Calculated properties

## thallium chlorate (R3m, no. 160)
DFT-r2SCAN results
volumetric mass density: 5.59 g/cm^3
formation energy ΔE_cp relative to the most competing phases: 174 meV/atom
cohesive energy per atom: 2.72 eV per atom
measured: density = 5.5 g/cm³ (trigonal)

## α-GeTe (R3m)
HSE06, on the structure from r2SCAN+rVV10 results
ion-clamped dielectric constant from the HSE06 hybrid functional: 31.87
measured: electronic permittivity = 36 (295 K)

## BaHgSnS₄ (Ama2, no. 40)
r2SCAN, static, by perturbation theory results
powder average of the second-order non-linear coefficient d at zero frequency: 8.34 pm/V
static SHG d_max (parallel polarizations): 12.14 pm/V

## Na4Mg4Bi3Sb (P4mm)
r2SCAN+rVV10 results
volume per atom: 28.1 Å³/atom

## LaGaAl (P-6m2, no. 187)
DFT-r2SCAN results
volume per atom: 24.7 Å³/atom

## CaLu2C6 (C2/m)
DFT-r2SCAN results
E_form: -0.25 eV per atom

## ScTcBe₂ (Fm-3m, no. 225)
DFT-r2SCAN results
volume per atom: 12.8 Å³/atom

## Hf₂In₅ (P4/mbm, no. 127)
DFT-r2SCAN results
v_F: 4.73 10⁵ m/s